- gaseous OsF4, name: osmium tetrafluoride: r²SCAN-D4//ωB97X-D3(BJ) (remark: a ground state's spin is unsure) electronic energy difference (triplet minus quintet) -0.07 eV
- gaseous RuI3⁻, quintet, anion of: ruthenium triiodide: r²SCAN-D4//ωB97X-D3(BJ) electronic energy difference (triplet minus quintet) 0.63 eV
- gaseous CoS2⁺, quintet, rearranged, cation of: cobalt disulfide: ωB97M-V//ωB97X-D3(BJ) (remark: the triplet is spin-contaminated, so the true gap may differ much; a ground state's spin is unsure) electronic energy difference (triplet minus quintet) 0.11 eV
- gaseous Mo(CO)(NH3), name: ammine(carbonyl)molybdenum: PBE0-D3(BJ)//ωB97X-D3(BJ) electronic energy difference (triplet minus quintet) 0.40 eV
- gaseous OsS, name: osmium monosulfide: r²SCAN-D4//ωB97X-D3(BJ) (remark: the triplet is spin-contaminated, so the true gap may differ much) electronic energy difference (triplet minus quintet) 0.11 eV
- gaseous RuHCl, name: chlorohydridoruthenium: B2GP-PLYP-D3(BJ)//ωB97X-D3(BJ) (remark: a ground state's spin is unsure) electronic energy difference (triplet minus quintet) 0.06 eV
- gaseous RuBr⁻, quintet, anion of: ruthenium monobromide: ωB97M-V//ωB97X-D3(BJ) (remark: the triplet is spin-contaminated, so the true gap may differ much) electronic energy difference (triplet minus quintet) 0.17 eV